{"compound": "(001)-oriented MgLiCl₂Br surface", "space_group": "P2₁/m, No. 11", "system": "9.0 Å film", "method": "rVV10", "surface formation energy [J/m^2]": 0.35}
{"compound": "PtMoTi₂", "space_group": "P4/mmm, No. 123", "method": "DFT (LDA)", "near-Fermi-level density of states (DOS, window half-width ≈ 0.4 eV) [states/eV per atom]": 0.729}
{"compound": "(100)-oriented BeNaP surface", "space_group": "P4/nmm, No. 129", "system": "11.2 Å film", "method": "WC", "electron affinity χ [eV]": 2.28}
{"compound": "Fe-langasite Fe₃Sr₃Si₂SbO₁₄", "system": "manganese-for-iron substitution, 1 in 6", "method": "BEEF-vdW", "remark": "not the ground state; doubtful: it includes the strain energy of another functional's geometry", "energy of substitution [eV]": -0.89}
{"compound": "YScInAl", "space_group": "F-43m", "system": "(110) surface, 10.0 Å film", "method": "v2-sregTM", "electron work function [eV]": 3.55}
{"compound": "Al₂CuCr", "space_group": "P4/mmm, No. 123", "system": "iron-for-chromium substitution, 1 in 8", "method": "DFT-HSE06", "remark": "doubtful", "energy of substitution [eV]": -0.34}
{"compound": "Al₂In₈AsPSb₈", "space_group": "C222, No. 21", "method": "MS-B86bl", "formation enthalpy [eV atom⁻¹]": -0.12}
{"compound": "Fe5Ni", "space_group": "C2/m", "system": "(010) surface, 14.6 Å film", "method": "vdW-DF2", "remark": "not the ground state", "near-Fermi-level density of states (DOS, window half-width ≈ 0.2 eV) [states/eV per atom]": 1.703, "spin polarization around the Fermi energy [%]": 0.82, "largest atomic spin magnetic moment [Bohr magnetons]": 2.618}
{"compound": "MnCr2TaO8", "system": "(010) film, about 10 Å thick (on the ordered crystal's own axes), with S for the outermost O", "method": "DFT-HSE06", "remark": "doubtful: the cells may differ in a second way, such as a distortion that only some of them made, so their differences needn't come from the stated change", "electron work function [eV]": 5.76}
{"compound": "ZnNi₂V", "space_group": "P4/mmm, No. 123", "method": "DFT-PBEsol", "elastic tensor component C13 [GPa]": 161.8, "elastic tensor component C33 [GPa]": 270.4, "elastic tensor component C44 [GPa]": 130.1, "ν_H": 0.308, "polycrystalline P-wave velocity [km/s]": 6.075, "transverse sound velocity v_t of the polycrystalline aggregate [km/s]": 3.197}
{"compound": "(100)-oriented SnZrS₄ surface", "space_group": "P2₁, No. 4", "system": "6.2 Å film", "method": "DFT-HSE06", "calculated bandgap [eV]": 2.53}
{"compound": "manganese aluminum (MnAl)", "space_group": "Pm-3m, No. 221", "system": "iridium-for-manganese substitution, 1 in 16", "method": "mBEEF", "near-Fermi-level density of states (DOS, window half-width ≈ 0.4 eV) [states/eV per atom]": 0.611, "spin polarization around the Fermi energy [%]": -25.07, "net spin magnetisation per cell [Bohr magnetons]": 43.78, "largest atomic spin magnetic moment [Bohr magnetons]": 3.069}